Computed values

Compound & Symmetry & System & Theory & Remark & Result \\
\hline
Co & - & (0001) film, about 8 Å thick, with Pd for the outermost Co & r2SCAN & - & net moment 1.1 μB per atom \\
Hf3SnSi2Ge2O16 & Pmm2 & - & PBEsol & - & mean electron mass 0.40 electron masses \\
Na$_2$CdSnS$_4$ & I-42m & - & HSE06@PBE & - & calculated smallest direct gap 3.139 eV \\
(110) zincblende Si$_{0.5}$Ge$_{0.5}$ surface & - & 6.0 Å slab, dangling bonds saturated with H & PBE & - & surface energy relative to the bulk and H2 molecules 0.225 J/m² \\
In$_2$GaAs$_3$ & I-4m2 & neutral vacant As site (next to 4 In), 30 atoms per supercell & PBEsol & - & mean outward shift of the defect site's first shell of neighbours -0.413 Å; largest shift of a host atom 0.479 Å \\
Ti2CoCu & P21/m & (010) surface, 6.0 Å film & PET-OMat-S (machine-learned potential) & - & surface energy 1.7 J/m² \\
Ga$_4$Te$_2$SeS & - & Ge-for-Ga substitution (next to 1 Ga, 1 S and 2 Te) in a sheet, doped with 25% germanium & PBEsol & - & work function 4.0 eV \\
(010) WMoGe$_2$Si$_2$ surface & Amm2 & d$_{slab}$ = 9.3 Å & PBE & - & work function 4.3 eV \\
(11-20) NaLaOSe surface & R3m & d$_{slab}$ = 6.0 Å & HSE06@PBE & - & calculated smallest direct gap 2.644 eV \\
MoAl$_5$ & P6$_3$22 & neutral Al antisite on the Mo site, in the molybdenum-rich limit, using a cell of 48 atoms & AM05 & doubtful: it includes the strain energy of another functional's geometry & defect formation energy 2.7 eV \\
HfWC & P3m1 & (11-20) surface, 4.7 Å film & PBE & - & calculated band gap 0.0 eV \\
(100) Zn$_2$CdS$_3$ surface & Cmc2$_1$ & d$_{slab}$ = 5.9 Å & HSE06@PBE & - & calculated band gap 3.7 eV \\